Calculated properties

Calculations on CaMg2Sb2 in P-3m1 with HSE06 hybrid DFT yield a net magnetic moment of 0.00 μB per atom. With r2SCAN meta-GGA, we obtain for HfZn$_{4}$ in Imma, no. 74 a net magnetic moment of 0.00 μB per atom.